## O vacancy near the Al2O3/In-terminated InP(001) interface, 5.8 Å into the amorphous Al2O3 from interface 2, the lower cation-terminated (001) face of InP against Al2O3, at a site bonded to 3 Al
TASK results
remark: one site in one model; shallow levels aren't counted; a nearby site is lower; a lower state of another sort isn't counted; a lower structure may be missing
most stable defect charge state with the Fermi energy at the valence-band maximum of InP: 2 e
stable charge state at the CBM of InP: 0.00 e